Simulation summary

According to diffusion Monte Carlo on cohesion (with LDA's fixed nodes), (PCl₄)(ICl₂) in P4̄2₁m has a cohesive energy by diffusion Monte Carlo of 2.13 eV per atom.

At the diffusion Monte Carlo on cohesion (with LDA's fixed nodes) level, LiBeSb in P6₃mc shows a cohesive energy by diffusion Monte Carlo of 2.84 eV per atom.